First-principles data

We ran WC on Nb2MoPt (P4/mmm) and found that its electronic DOS in a window of about ±0.2 eV centered on the Fermi energy is 0.923 states/eV per atom and its average Fermi velocity is 3.840 10⁵ m/s. We ran SOGGA on Ta3CrAl2C2 (P3m1) and found that its electronic DOS in a window of about ±0.2 eV centered on the Fermi energy is 0.402 states/eV per atom.